Simulation summary

P substituting for Co at the coincidence interface of Si-terminated CoSi2(111) with Si-terminated 3C-SiC(111), one solute atom per 1.10 nm², matched at 9:13 surface cells, rotated by 13.9°, SiC strained by 1.5% and 1.5%
functional: r²SCAN
remark: this method missed its lab check; an idealized interface, with no sites tried inside the SiC
change in Griffith work of interfacial separation per solute atom (Rice-Wang, negative if embrittling), solute on the CoSi2 fracture surface: -1.48 eV
change in interfacial work of separation ΔW_sep per area, solute on the CoSi2 side after fracture: -0.22 J/m²

the aqueous oxidation of the Si-Si bond of Si(OH)-Si across the dimer of a nine-atom cage cut from Si(100) and capped with H (a cluster model of silicon) by H2O2, 3 further explicit waters, etchant at 1 mol/L, multistep oxidation
functional: r²SCAN-D4/SMD//B3LYP-D4
remark: this method missed its lab check
Gibbs free energy barrier at 25 °C (largest rise from the reactants or any preceding minimum): 60.7 kJ/mol
log10 of the per-bond transition state theory rate in s⁻¹ at 25 °C in 1 M etchant: 2.2

α-cristobalite SiO2(101) with 4.9 Si-H per nm², etch step (*O)3SiH + HF(g) + NH3(g) → (*O)2SiHF + *OH + NH3(g) (HF breaking the Si-O back bond, with NH3 as the proton's relay), 1.63 nm² cell
functional: HSE06-D3(BJ)//r²SCAN+rVV10
remark: r2SCAN+rVV10 missed its lab check on barriers; a higher saddle may lie on the way; the saddle covers only a later part of the step; the saddle covers only part of the step
Ea,rev (from adsorbed products): 0.13 eV

bare monoclinic HfO2(001), O atom (bonded to H and C, and to 2 Hf of the surface; donating an H bond to O) of intact adsorbed MeOH, coverage 0.95 per nm²
functional: HSE06 ΔSCF on r²SCAN+rVV10 geometries
remark: not checked against measurements; the surface is metastable, as it has a lower form; at best metastable, as a reacted form is lower
O 1s core-level shift relative to O bonded to H and C in gas-phase methanol: 0.31 eV